DFT results

Compound	Space group	Case	Functional	Remark	Result
Mg3Ga	Pmmn	Sn substituting for Ga, 1 in 8	HSE06	-	density of states within about 0.4 eV of the Fermi energy 0.362 states/eV per atom
triclinic Hg₉Cd₃Mg₃P₂Te₁₃	P1	far pair	HSE06	doubtful: it includes the strain energy of another functional's geometry	defect pairing energy (negative when pairing is favourable) -0.245 eV